First-principles data

According to r²SCAN, La6Ir3Pt [P21/m] has an orbital-resolved DOS at E_F for La 5d (eV⁻¹ per La atom) of 0.65, an orbital-resolved DOS at E_F for La 4f (eV⁻¹ per La atom) of 0.063, an orbital-resolved DOS at E_F for Ir 5d (eV⁻¹ per Ir atom) of 0.12 and an orbital-resolved DOS at E_F for Pt 5d (eV⁻¹ per Pt atom) of 0.11.
According to r²SCAN, HfTiMn2 [Fm-3m] has an orbital-resolved DOS at E_F for Hf 5d (eV⁻¹ per Hf atom) of 0.92, an orbital-resolved DOS at E_F for Ti 3d (eV⁻¹ per Ti atom) of 0.99 and an orbital-resolved DOS at E_F for Mn 3d (eV⁻¹ per Mn atom) of 1.20.
According to r²SCAN, HIrLaP [P4/nmm, tetragonal] has an orbital-resolved DOS at E_F for La 5d (eV⁻¹ per La atom) of 0.29, an orbital-resolved DOS at E_F for La 4f (eV⁻¹ per La atom) of 0.060, an orbital-resolved DOS at E_F for Ir 5d (eV⁻¹ per Ir atom) of 0.21, an orbital-resolved DOS at E_F for P 3p (eV⁻¹ per P atom) of 0.18 and an orbital-resolved DOS at E_F for H 1s (eV⁻¹ per H atom) of 0.010.
According to r²SCAN, Mg3Ni4Zr [P4/mmm, tetragonal] has an orbital-resolved DOS at E_F for Zr 4d (eV⁻¹ per Zr atom) of 0.59 and an orbital-resolved DOS at E_F for Ni 3d (eV⁻¹ per Ni atom) of 0.37.
According to r²SCAN, Mo4W [I4/m, tetragonal] has an orbital-resolved DOS at E_F for W 5d (eV⁻¹ per W atom) of 0.38 and an orbital-resolved DOS at E_F for Mo 4d (eV⁻¹ per Mo atom) of 0.47.
At the r²SCAN level, Mg2Ga2Sn [P4/mbm] shows an orbital-resolved DOS at E_F for Ga 4s (eV⁻¹ per Ga atom) of 0.098, an orbital-resolved DOS at E_F for Ga 4p (eV⁻¹ per Ga atom) of 0.38, an orbital-resolved DOS at E_F for Sn 5s (eV⁻¹ per Sn atom) of 0.081 and an orbital-resolved DOS at E_F for Sn 5p (eV⁻¹ per Sn atom) of 0.43.
According to r²SCAN, CoPdSb [P4/nmm, tetragonal] has an orbital-resolved DOS at E_F for Co 3d (eV⁻¹ per Co atom) of 0.33, an orbital-resolved DOS at E_F for Pd 4d (eV⁻¹ per Pd atom) of 0.15, an orbital-resolved DOS at E_F for Sb 5s (eV⁻¹ per Sb atom) of 0.030 and an orbital-resolved DOS at E_F for Sb 5p (eV⁻¹ per Sb atom) of 0.14.
At the r²SCAN level, Cu4Ge3Sr2Zn [P-4m2, tetragonal] shows an orbital-resolved DOS at E_F for Sr 4d (eV⁻¹ per Sr atom) of 0.59, an orbital-resolved DOS at E_F for Cu 3d (eV⁻¹ per Cu atom) of 0.14, an orbital-resolved DOS at E_F for Zn 3d (eV⁻¹ per Zn atom) of 0.008, an orbital-resolved DOS at E_F for Ge 4s (eV⁻¹ per Ge atom) of 0.043 and an orbital-resolved DOS at E_F for Ge 4p (eV⁻¹ per Ge atom) of 0.53.
At the r²SCAN level, AgSiY [P2_1/m, monoclinic] shows an orbital-resolved DOS at E_F for Y 4d (eV⁻¹ per Y atom) of 0.17, an orbital-resolved DOS at E_F for Ag 4d (eV⁻¹ per Ag atom) of 0.015 and an orbital-resolved DOS at E_F for Si 3p (eV⁻¹ per Si atom) of 0.055.
According to r²SCAN, Ni9RhTi2 [P4/mmm, tetragonal] has an orbital-resolved DOS at E_F for Ti 3d (eV⁻¹ per Ti atom) of 0.32, an orbital-resolved DOS at E_F for Ni 3d (eV⁻¹ per Ni atom) of 0.65 and an orbital-resolved DOS at E_F for Rh 4d (eV⁻¹ per Rh atom) of 1.53.
According to r²SCAN+rVV10, Na2Po5 [C2/m] has an orbital-resolved DOS at E_F for Po 6p (eV⁻¹ per Po atom) of 0.56.
According to r²SCAN, Ta6Fe5Ru [Cmmm] has an orbital-resolved DOS at E_F for Ta 5d (eV⁻¹ per Ta atom) of 0.62, an orbital-resolved DOS at E_F for Fe 3d (eV⁻¹ per Fe atom) of 0.50 and an orbital-resolved DOS at E_F for Ru 4d (eV⁻¹ per Ru atom) of 0.27.